Computed values

| Formula | Space group | Case | Functional | Cleaving energy [J/m²] |
|---|---|---|---|---|
| graphite (C) | P63/mmc | sheet, 3 layers | rVV10 | 0.48 |